DFT results

cubic GaAs (F-43m), tensile loading in the [100] direction, uniaxial stress state by r²SCAN -> strain energy at 1% tensile strain 0.6 meV atom⁻¹, strain energy at 2.5% tensile strain 3.9 meV atom⁻¹, strain energy at 5% tensile strain 15.7 meV atom⁻¹, strain energy at 7.5% tensile strain 35.5 meV atom⁻¹, strain energy at 10% tensile strain 63.2 meV atom⁻¹, strain energy at 12.5% tensile strain 98.6 meV atom⁻¹
pristine W(110), reaction Hf(OiPr)4 → C12H27HfO4* + H* (by C-H scission; Hf(OiPr)4 = tetraisopropoxohafnium) at a full inhibitor layer of acetic acid (bound by AcOH → C2H3O2* + ½ H2; 7.4 per nm²), A = 1.48 nm², P = 10 Pa by transition-state theory on r2SCAN+rVV10 (remark: not checked against measurements; from a constrained structure, not a true saddle; the inhibitors move aside, over an unknown barrier; with estimated vibrations) -> kB T² d ln k/dT for the reaction from the adsorbed state at 250 °C 4.01 eV, log₁₀ of the Arrhenius prefactor for the surface reaction starting from the adsorbed state, in s⁻¹, at 250 °C 9.6, log10 of the rate constant from the adsorbed state in s⁻¹ at 250 °C -29.0, log10 of the reactive sticking coefficient at 250 °C -41.3